First-principles data

rev-vdW-DF2 predicts that the reaction HCOOH* → HCO* + OH* on Rh(211) precovered with 1.7 (MeCp) per nm² (A = 1.78 nm²) (remark: not checked against measurements; the layer rearranges into a lower form than its reference; the layer has a lower arrangement that the search missed) has a reaction energy at infinite separation of the adsorbed species of -0.59 eV.
optB88-vdW//rev-vdW-DF2 gives the reaction BH2OC(CF3)(CHC(CF3)(O))* → hfac* + BH2* on Ir(111) (hfac: hexafluoroacetylacetonate) (remark: not checked against measurements; a bond is so stretched that an adsorbate may be little more than its pieces; a lower, chelated state may have been missed) a reaction energy at infinite separation of the adsorbed species of 0.45 eV.